Compound  Symmetry  Case  Method  Remark  Average electron effective mass [mₑ]  experiment
MgCdZn2O4  Amm2  -2.4% biaxial strain in the (001) plane  PBEsol+D3  -  0.18  -
matlockite-type BaFI  P4/nmm  -  DFT (PBEsol)  -  0.46  -
InSe  -  two-dimensional crystal  DFT-LDA  -  0.17  -
GeSi3O8  C2/m  -  DFT-LDA  -  0.49  -
ordered Sc0.75Al0.25N  Pm  -  r2SCAN meta-GGA  -  0.58  -
Al2O3  Pnnm  at 4 GPa  DFT (PBE)  -  0.42  -
ordered Hf0.5Ti0.5O2  P-4m2  at 3 GPa  DFT (PBE)  doubtful  1.10  -
GeHf2O6  C2  +2.4% biaxial strain in the (100) plane  DFT (PBE)  -  0.65  -
hexagonal GaP  -  -  DFT (PBE)  -  0.18  GaP (F-43m): electron mass 0.334 m_e (n-type, cyclotron mass, B along [110], pulsed-field cyclotron resonance)
pyrochlore TaAgO3  -  -2.4% biaxial strain in the (110) plane  DFT (PBE)  -  0.42  -
Ca2TiSnO6  P4/mmm  at 3 GPa  DFT (PBE)  -  0.64  -
Cd3ZnSeTe3  R3m  at 1 GPa  SCAN  -  0.08  -